Simulation summary

## the 180° domain wall on (100) in tetragonal PbTiO3
HSE06 on r2SCAN+rVV10 geometries results
remark: not checked against measurements; may not be converged with the cell's length
Peierls barrier of the domain wall per unit area: 169.6 mJ/m²